DFT results

Ba-Ni-Cu compound Ba6NiCu (space group P-31c), point defect Zn_Ni, 1 in 4; r2SCAN; electronic DOS in a window of about ±0.4 eV centered on the Fermi energy 1.043 states/eV per atom
In3Ga2PSb4 (space group R3m), point defect Ge_Sb (site 2 of 4), 1 in 16; HSE12; electronic DOS in a window of about ±0.4 eV centered on the Fermi energy 0.108 states/eV per atom